Simulation summary

r²SCAN run on BeSi2S [R3m], (01-12) surface (remark: may be polar) finished: γ_surf = 1.07 J m-2
r²SCAN run on CsSnBi [P6_3mc, #186], (21-30) slab finished: γ_surf = 0.33 J m-2
r²SCAN run on Pt2PI [P-4m2, #115], (001) slab finished: γ_surf = 0.15 J m-2
r²SCAN run on Pb2GeTa4O13 [P1], (010) surface finished: γ_surf = 1.00 J m-2
r²SCAN run on Ba3Au4Al4 [Immm, #71], (100) slab finished: γ_surf = 0.76 J m-2
r²SCAN run on Si5C2N4 [P6_3cm, #185], (21-30) slab finished: γ_surf = 2.95 J m-2
r²SCAN run on Ba2Mn3GaAs4 [C222, #21], (130) slab finished: γ_surf = 0.61 J m-2
r²SCAN+rVV10 run on K2PrSbS4 [P-1, #2], (01-1) slab finished: γ_surf = 0.41 J m-2
r²SCAN+rVV10 run on MgSnAsP [I2_12_12_1, #24], (100) slab finished: γ_surf = 0.90 J m-2
r²SCAN+rVV10 run on Ga3AsS3 [Pmn2_1, #31], (110) slab finished: γ_surf = 0.60 J m-2
r²SCAN+rVV10 run on Sr2HfSe4 [Pbam, #55], (201) slab finished: γ_surf = 0.52 J m-2
r²SCAN+rVV10 run on NaSr2SbO [P4/mmm, #123], (112) slab finished: γ_surf = 0.89 J m-2
r²SCAN run on YScO2(O2) [Cm, #8], (201) slab finished: γ_surf = 1.04 J m-2
r²SCAN run on CaBiF6 [R-3, #148], (10-11) slab finished: γ_surf = 0.13 J m-2
r²SCAN+rVV10 run on GaVO2(OH)2 [C2/m], (100) surface finished: γ_surf = 0.63 J m-2
r²SCAN+rVV10 run on MgSiTe3 [R-3, #148], (0001) slab finished: γ_surf = 0.14 J m-2
r²SCAN run on Rb2AsTe2 [C2/m, #12], (010) slab finished: γ_surf = 0.11 J m-2
r²SCAN+rVV10 run on Sc2Al5Si [P4/mmm], (113) surface finished: γ_surf = 1.32 J m-2
PBEsol run on Pt4ZnSi3 [Pmn2_1, #31], (210) slab finished: γ_surf = 1.46 J m-2
r²SCAN+rVV10 run on Ge2Si2IBr [P3m1], (10-11) surface (remark: may be polar) finished: γ_surf = 0.66 J m-2
r²SCAN run on Ni2BeSi2 [P-3m1, #164], (01-12) slab, spin polarization neglected finished: γ_surf = 1.85 J m-2
r²SCAN run on TaFe2Ru9Ga2Al4 [P-1, #2], (101) slab finished: γ_surf = 2.77 J m-2
r²SCAN run on Dy2Ni2PbSb [P-4m2, #115], (112) slab, spin polarization neglected finished: γ_surf = 1.27 J m-2
r²SCAN run on ErMg2S3 [P-3m1, #164], (10-11) slab finished: γ_surf = 0.68 J m-2